HSE06 predicts that orthorhombic Ce₂CuPtIn in Pmc2₁ has a calculated band gap of 0.0 eV. PBEsol predicts that the (010) surface of Pb3SnS4 in P21/m (8.3 Å film) has an electron affinity of 3.4 eV. LDA predicts that Cr2C in R-3m has a density of states within about 0.4 eV of the Fermi energy of 0.851 states/eV per atom. r²SCAN predicts that a (10-11)-oriented film of AlB₂ (about 10 Å thick, with indium in place of the outermost aluminum) has a calculated band gap of 0.0 eV. PBEsol+DMFT predicts that orthorhombic RhWO₅ in Pmma has a long-time d-shell moment in the paramagnet (maximum over sites) of 0.153 μB, a maximum equal-time d-shell moment of 1.294 μB and a quasi-particle mass in units of the bare band mass of 1.124. r²SCAN+rVV10 gives MnS2 in P-3m1 a maximum site-projected spin moment of 3.112 μB and a μ_orb of the most magnetic element of -0.001 μB. As measured, MnS2 (Pa-3) has an ordered moment of 5 μB (for Mn, 4.2 K). r²SCAN predicts that tetragonal Ca₃Ag₂Zn in P4/mmm has a formation enthalpy of -0.3 eV per atom. HSE06 gives the FeB-type TiSi (110) surface (slab thickness = 9.5 Å) a work function φ of 4.0 eV. r²SCAN+rVV10 predicts that a neutral Se vacancy in NaLaSe2 in R-3m (52-atom cell, from the pure elements) (remark: doubtful: the run may have ended in a false, metastable or unconverged electronic or spin state) has a ΔEf of 5.0 eV. r²SCAN+D3(BJ) gives monoclinic Hf₂Zr₂VSe₁₀ in C2/m a formation enthalpy of -1.4 eV per atom. r²SCAN predicts that a Si dopant on a Ge site (Si_{Ge}) (4-fold site) in tetragonal Sr₂Pt₄AlGe₃ in P-4m2 (substitution level 1/12) has a unit-cell parameter a of 4.350 Å, a cell parameter along the c axis of 10.32 Å, a mean distance between the dopant and its 4 nearest neighbours of 2.473 Å and a ΔV_atom/V_atom of -0.389 %. TASK gives the rhombohedral ordered In₀.₅Ga₀.₅O (11-20) surface in R-3m (slab thickness = 9.0 Å) an electron affinity of 3.6 eV. PBEsol gives ScSi2TaO8 in I-4m2 an elastic modulus C33 of 492.3 GPa, an elastic modulus C44 of 110.9 GPa, a Poisson's ratio (Voigt–Reuss–Hill average) of 0.294, a longitudinal wave speed cL in a polycrystal of 8.343 km/s, a polycrystalline shear wave velocity of 4.506 km/s and a θD from elastic constants of 686.4 K. MACE-MPA-0+D3(BJ) (machine-learned potential) gives RbLiBr2 in Immm a formation enthalpy of -1.9 eV per atom. r²SCAN gives monoclinic Sr₂YAgSe₄ in P2/m a direction-averaged hole mass mh (harmonic mean) of 0.532 m_0, a modulus of rigidity (Hill average) of 25.75 GPa, an aggregate Young's modulus Y (VRH) of 66.61 GPa, a Poisson's ratio (Voigt–Reuss–Hill average) of 0.293, a longitudinal wave speed cL in a polycrystal of 4.106 km/s and a polycrystalline shear wave velocity of 2.221 km/s. LDA predicts that In substituting for Ge (next to 4 Sn) in Sn5Ge7 in P3 (1 in 21) (remark: doubtful: it includes the strain energy of another functional's geometry) has a ΔE_sub of 0.5 eV.